PBE predicts that A15 Mo3Si has a density of states within about 0.4 eV of the Fermi level of 0.499 states/eV per atom.